Computed values

## low cristobalite (SiO2), +2% uniaxial strain parallel to [110]
DFT (PBEsol) results
energy relative to the unstrained structure: 0.909 meV atom⁻¹
uniaxial stress (tension positive): 1.140 GPa

## thortveitite-type Sc2Si2O7, +2% isotropic strain within the (001) plane
PET-OMAD-S (machine-learned potential) results
energy relative to the unstrained structure: 6.165 meV atom⁻¹
average in-plane stress (tensile positive): 4.277 GPa

## orthorhombic In2GaAsSb2 (space group Pmn21), -1.2% uniaxial strain parallel to [100]
PET-OMat-S (machine-learned potential) results
energy relative to the unstrained structure: 0.796 meV atom⁻¹
uniaxial stress (tension positive): -0.684 GPa

## orthorhombic GaIn3Sb4 (space group Amm2), +2.4% uniaxial strain parallel to [010]
DFT (PBEsol) results
energy relative to the unstrained structure: 3.470 meV atom⁻¹
uniaxial stress (tension positive): 1.402 GPa

## tetragonal Cu2InGaSe4 (space group I-4), +4.5% uniaxial strain parallel to [001]
PET-OMat-S (machine-learned potential) results
energy relative to the unstrained structure: 6.216 meV atom⁻¹
uniaxial stress (tension positive): 1.942 GPa

## tetragonal WSe3 (space group P4/mbm), +0.75% isotropic strain within the (001) plane
GFN1-xTB (tight binding) results
remark: doubtful: it relaxed to a cell whose proportions differ from the given one's by over 8%
energy relative to the unstrained structure: 0.177 meV atom⁻¹
average in-plane stress (tensile positive): 0.119 GPa

## Hf3S2Se2Te2, atomically thin sheet, both in-plane lattice constants changed by +0.5%
DFT (PBEsol) results
energy relative to the unstrained structure: 0.369 meV atom⁻¹
mean in-plane stress (σxx + σyy)/2 (negative in compression): 0.363 N/m

## rhombohedral ZnSnO3 (space group R3m), +2.4% isotropic strain within the (0001) plane
PET-MAD-S 1.6+D3(BJ) (machine-learned potential) results
energy relative to the unstrained structure: 9.649 meV atom⁻¹
average in-plane stress (tensile positive): 5.616 GPa

## rhombohedral MgZn4S5 (space group R3m), -1.5% isotropic strain within the (0001) plane
PET-OMAD-S (machine-learned potential) results
energy relative to the unstrained structure: 3.935 meV atom⁻¹
average in-plane stress (tensile positive): -2.173 GPa

## monoclinic HfZrTi2Si2Ge2 (space group Pm), -2% isotropic strain within the (100) plane
MACE-MPA-0 (machine-learned potential) results
energy relative to the unstrained structure: 11.05 meV atom⁻¹
average in-plane stress (tensile positive): -5.412 GPa

## trigonal NbZr2O6 (space group P-3m1), +1% biaxial strain in (11-20), no Poisson relaxation
PET-OMat-S (machine-learned potential) results
energy relative to the unstrained structure: 3.352 meV atom⁻¹
average in-plane stress (tensile positive): 4.838 GPa

## trigonal Ga2AlSb3 (space group P3m1), +2% isotropic strain within the (10-10) plane
DFT (PBEsol) results
energy relative to the unstrained structure: 7.614 meV atom⁻¹
average in-plane stress (tensile positive): 1.995 GPa

## orthorhombic MgZnO2 (space group Cmmm), -1.6% isotropic strain within the (001) plane
DFT (PBE) results
energy relative to the unstrained structure: 2.631 meV atom⁻¹
average in-plane stress (tensile positive): -2.015 GPa

## rhombohedral SrPbF4 (space group R-3m), +2% biaxial strain in (0001), no Poisson relaxation
MACE-MPA-0 (machine-learned potential) results
energy relative to the unstrained structure: 5.979 meV atom⁻¹
average in-plane stress (tensile positive): 2.600 GPa

## PbO, atomically thin sheet, both in-plane lattice constants changed by +0.5%
DFT (PBEsol) results
energy relative to the unstrained structure: 0.136 meV atom⁻¹
mean in-plane stress (σxx + σyy)/2 (negative in compression): 0.281 N/m

## tetragonal PbSnSeTe (space group P4/mmm), sheared by +2.4% between the [110] and [001] axes
DFT (PBEsol) results
energy relative to the unstrained structure: 0.847 meV atom⁻¹
stress in shear: 0.377 GPa

## ScPb2NbO6 (space group Amm2), -2% biaxial strain in the (100) plane
DFT (PBE) results
energy relative to the unstrained structure: 5.928 meV atom⁻¹
average in-plane stress (tensile positive): -3.245 GPa

## monoclinic Ti2TaNbO8 (space group Pm), +2.4% biaxial strain in (100), no Poisson relaxation
PET-OMat-S (machine-learned potential) results
energy relative to the unstrained structure: 17.15 meV atom⁻¹
average in-plane stress (tensile positive): 9.356 GPa

## monoclinic CoNiSi4 (space group C2/m), under uniaxial strain of +3% in the [001] direction, other dimensions fixed
GFN1-xTB (tight binding) results
energy relative to the unstrained structure: 5.604 meV atom⁻¹
uniaxial stress (tension positive): 3.728 GPa

## orthorhombic In5N2P3 (space group Imm2), -0.75% uniaxial strain parallel to [100]
MACE-MPA-0 (machine-learned potential) results
energy relative to the unstrained structure: 0.318 meV atom⁻¹
uniaxial stress (tension positive): -0.628 GPa

## trigonal SnGeSi4 (space group P3m1), -1.5% uniaxial strain parallel to [1-100]
DFT (LDA) results
energy relative to the unstrained structure: 2.108 meV atom⁻¹
uniaxial stress (tension positive): -1.922 GPa

## monoclinic Co2Au2In3Al3 (space group Pm), +1.2% isotropic strain within the (001) plane
MACE-MPA-0 (machine-learned potential) results
energy relative to the unstrained structure: 2.596 meV atom⁻¹
average in-plane stress (tensile positive): 1.918 GPa

## trigonal GaBP2 (space group P3m1), +2% uniaxial strain parallel to [0001]
DFT (PBE) results
energy relative to the unstrained structure: 5.375 meV atom⁻¹
uniaxial stress (tension positive): 5.343 GPa

## α-CuInSe2, +0.75% isotropic strain within the (001) plane
SevenNet-0 (machine-learned potential) results
energy relative to the unstrained structure: 0.383 meV atom⁻¹
average in-plane stress (tensile positive): 0.314 GPa